HSE predicts that Si2Ge3C in Imm2 has a lowest zone-center optical phonon frequency (negative if imaginary) of 104.6 1/cm.

GGA-PBEsol gives B4PAsSb2 in R3m a lowest zone-center optical phonon frequency (negative if imaginary) of 78.77 1/cm.

PET-OMat-S (machine-learned potential) predicts that FeNiF6 in R-3 has a lowest zone-center optical phonon frequency (negative if imaginary) of 125.0 1/cm.

GGA-PBEsol gives Mg3HgSe4 in R-3m a lowest zone-center optical phonon frequency (negative if imaginary) of -33.24 1/cm.

HSE predicts that hafnium oxide (HfO2) in P42/nmc has a lowest zone-center optical phonon frequency (negative if imaginary) of 78.35 1/cm.

r²SCAN predicts that Na4AuIBrCl in P2/m has a lowest zone-center optical phonon frequency (negative if imaginary) of 37.29 1/cm, an average ε∞ of 3.457 and a polarization-averaged long-wavelength refractive index of 1.859.

GFN1-xTB (tight binding) gives B2PAs in P-4m2 (-0.75% biaxial strain in the (100) plane) a lowest zone-center optical phonon frequency (negative if imaginary) of 217.3 1/cm.

PET-OMAD-S (machine-learned potential) predicts that Pt2SeS in Fmmm (-1.5% [100] uniaxial strain) has a lowest zone-center optical phonon frequency (negative if imaginary) of 52.30 1/cm.

BLYP gives WGe2 in I4/mmm a lowest zone-center optical phonon frequency (negative if imaginary) of 139.0 1/cm.

PET-OMat-S (machine-learned potential) gives Cd2SeTe in R-3m a lowest zone-center optical phonon frequency (negative if imaginary) of -33.77 1/cm.

N12 gives beryllium osmium silicide (BeOsSi) in I4mm a lowest zone-center optical phonon frequency (negative if imaginary) of 278.7 1/cm, an average ε∞ of 15.63 and a polarization-averaged long-wavelength refractive index of 3.953.

PET-OMat-S (machine-learned potential) gives HfCo2B2 in I4/mmm a lowest zone-center optical phonon frequency (negative if imaginary) of 166.7 1/cm.

HSE predicts that WRu3Si4 in R3 (on the lattice of WRu3Ge4) has a lowest zone-center optical phonon frequency (negative if imaginary) of 118.4 1/cm.

HSE predicts that Al2CO in R-3m has a lowest zone-center optical phonon frequency (negative if imaginary) of 154.2 1/cm.

MACE-MPA-0 (machine-learned potential) predicts that scandium zirconium titanium arsenide (ScZrTi2As2) in I4mm (lattice parameters set to ScZrTi2Sb2 values) has a lowest zone-center optical phonon frequency (negative if imaginary) of 87.15 1/cm.

r2SCAN+D3(BJ) gives LaHBrI in R3m a lowest zone-center optical phonon frequency (negative if imaginary) of 81.22 1/cm.

HSE gives Ga3AlAs2Sb2 in Pmm2 ((100)-plane biaxial strain: +0.8%) a lowest zone-center optical phonon frequency (negative if imaginary) of 55.60 1/cm.

r²SCAN gives BaNi3 intermetallic in R-3m (-2% [0001] uniaxial strain) a lowest zone-center optical phonon frequency (negative if imaginary) of 46.60 1/cm.

HSE gives IrIn2 intermetallic in C2/m a lowest zone-center optical phonon frequency (negative if imaginary) of 80.95 1/cm.

GGA-PBEsol gives WIn2AsO8 in Cmmm (on the lattice of WIn2SbO8) a lowest zone-center optical phonon frequency (negative if imaginary) of -183.5 1/cm.

SevenNet-l3i5 (machine-learned potential) gives MgTaAu2 intermetallic in P4/mmm a lowest zone-center optical phonon frequency (negative if imaginary) of 61.60 1/cm.

r²SCAN predicts that beryllium cadmium sulfide (BeCd3S4) in P-43m ((001) plane strained biaxially by +1%, remaining dimensions unchanged) has a lowest zone-center optical phonon frequency (negative if imaginary) of 58.12 1/cm, an average ε∞ of 5.426, a polarization-averaged long-wavelength refractive index of 2.329 and an extraordinary minus ordinary refractive index of -0.007.

HSE gives RhNiCuGa intermetallic in F-43m a lowest zone-center optical phonon frequency (negative if imaginary) of 189.3 1/cm.

EAM (force field) gives Ni4PdPt3 in I4/mmm a lowest zone-center optical phonon frequency (negative if imaginary) of 30.78 1/cm.